DFT results

[PET-OMat-S (machine-learned potential)] vacancy-ordered double perovskite Rb2SnCl6 in Fm-3m, on the lattice of Cs2SnCl6: longitudinal acoustic velocity (polycrystalline average) = 1.792 km s⁻¹, S-wave velocity of the polycrystalline material = 1.112 km s⁻¹, Debye temperature from elastic constants = 112.0 K
[hybrid DFT (HSE06)] EuAg in Pnma: longitudinal acoustic velocity (polycrystalline average) = 2.639 km s⁻¹, S-wave velocity of the polycrystalline material = 1.468 km s⁻¹, Debye temperature from elastic constants = 154.3 K
[WC] TlYbBr3 in Pm-3m: longitudinal acoustic velocity (polycrystalline average) = 2.428 km s⁻¹, S-wave velocity of the polycrystalline material = 1.269 km s⁻¹, Debye temperature from elastic constants = 129.5 K
[SevenNet-l3i5 (machine-learned potential)] L12 MnPt3 in Pm-3m: longitudinal acoustic velocity (polycrystalline average) = 4.343 km s⁻¹, S-wave velocity of the polycrystalline material = 2.190 km s⁻¹, Debye temperature from elastic constants = 294.9 K
[PET-MAD-S 1.6 (machine-learned potential)] TaHfW2 in Fm-3m, on the lattice of TaNbW2: longitudinal acoustic velocity (polycrystalline average) = 3.933 km s⁻¹, S-wave velocity of the polycrystalline material = 1.772 km s⁻¹, Debye temperature from elastic constants = 231.8 K
[PET-OMat-S (machine-learned potential)] LiIrNiGa in F-43m: longitudinal acoustic velocity (polycrystalline average) = 4.733 km s⁻¹, S-wave velocity of the polycrystalline material = 2.489 km s⁻¹, Debye temperature from elastic constants = 357.4 K
[SevenNet-0 (machine-learned potential)] Mo12IrRh3 in Fm-3: longitudinal acoustic velocity (polycrystalline average) = 5.791 km s⁻¹, S-wave velocity of the polycrystalline material = 2.544 km s⁻¹, Debye temperature from elastic constants = 342.8 K
[DFT (PBEsol)] Sc4P3Bi in Pm-3m, lattice fixed to that of Y4P3Bi: longitudinal acoustic velocity (polycrystalline average) = 4.607 km s⁻¹, S-wave velocity of the polycrystalline material = 2.914 km s⁻¹, Debye temperature from elastic constants = 330.4 K
[PET-MAD-S 1.6 (machine-learned potential)] Y2AuMg in Fm-3m: longitudinal acoustic velocity (polycrystalline average) = 3.630 km s⁻¹, S-wave velocity of the polycrystalline material = 1.831 km s⁻¹, Debye temperature from elastic constants = 210.9 K
[SevenNet-0 (machine-learned potential)] Ti6In2O in Fm-3m: longitudinal acoustic velocity (polycrystalline average) = 5.533 km s⁻¹, S-wave velocity of the polycrystalline material = 2.181 km s⁻¹, Debye temperature from elastic constants = 290.9 K
[PET-OMat-S (machine-learned potential)] spinel MgCr2O4 (remark: not the ground state): longitudinal acoustic velocity (polycrystalline average) = 8.174 km s⁻¹, S-wave velocity of the polycrystalline material = 4.484 km s⁻¹, Debye temperature from elastic constants = 670.9 K
[MACE-MPA-0 (machine-learned potential)] Mg6NAsBi2 in Fm-3m: longitudinal acoustic velocity (polycrystalline average) = 3.995 km s⁻¹, S-wave velocity of the polycrystalline material = 2.021 km s⁻¹, Debye temperature from elastic constants = 243.4 K